First-principles data

At the r2SCAN level, Na6Ni2O5 (P42/mnm) shows a net magnetization of 0.00 Bohr magnetons per atom.
According to LDA, LiAgFeTe2 (No. 12) (at p = 1.5 GPa) (remark: not the ground state) has a net magnetization of 0.62 Bohr magnetons per atom.
According to PBEsol, CoAgNi (No. 156) (-1.5% strain applied along the [0001] axis) (remark: doubtful) has a net magnetization of 0.00 Bohr magnetons per atom.
At the vdW-DF-cx level, Bi2FeAlO6 (R3) (+3% biaxial strain in the (0001) plane, other dimensions held) (remark: not the ground state) shows a net magnetization of 0.50 Bohr magnetons per atom.
According to PBE, LaFeCu4Sn (No. 62) has a net magnetization of 0.00 Bohr magnetons per atom.
According to PBEsol, MnFePdNi5 (No. 123) ((001) in-plane biaxial strain of -1.5%) has a net magnetization of 1.18 Bohr magnetons per atom.
According to PBE, GdAgS2 (R3m) (-1.2% biaxial strain in the (0001) plane) has a net magnetization of 1.75 Bohr magnetons per atom.
At the r2SCAN level, Ba2MnAlF9 (P21) shows a net magnetization of 0.39 Bohr magnetons per atom.
At the LDA level, CrMoC2 (R-3m) shows a net magnetization of 0.36 Bohr magnetons per atom.
According to r2SCAN, a freestanding sheet of MnPS3 (biaxial strain ε∥ = +1.5%) has a net magnetization of 1.00 Bohr magnetons per atom.
According to LAK, Ba2TiTaO6 (No. 123) has a net magnetization of 0.07 Bohr magnetons per atom.
At the r2SCAN level, Gd2SeS (R-3m) shows a net magnetization of 0.00 Bohr magnetons per atom.
At the PBE level, Fe (No. 139) ((001)-plane biaxial strain: +2%, cell clamped out of plane) shows a net magnetization of 0.00 Bohr magnetons per atom. Experimentally, Fe (bct, I4/mmm) has a saturation moment per atom of 2.2 μB (40 K, 0.8 nm film on MgO(001), Au capped, polarised neutron reflection).
According to PBE, TiVO4 (No. 119) (with the lattice vectors of TiNbO4) has a net magnetization of 0.17 Bohr magnetons per atom.
At the PBE level, LaCoO3 (Imma) (spins ferromagnetic) shows a net magnetization of 0.26 Bohr magnetons per atom. In the lab, LaCoO3 (phase not stated) shows a saturation moment per atom of 0.12 μB (10 K, tensile-strained epitaxial film on LSAT(110), magnetization curve).
At the PBE level, La2PtVO6 (No. 123) shows a net magnetization of 0.19 Bohr magnetons per atom.